Simulation summary

[PET-OMAD-S (machine-learned potential)] Sn2Pb2SeTe3 (space group Cmmm, no. 65): formation energy = -0.35 eV per atom
[r²SCAN] Pt2Co3Rh (space group Pmm2, no. 25): formation energy = -0.06 eV per atom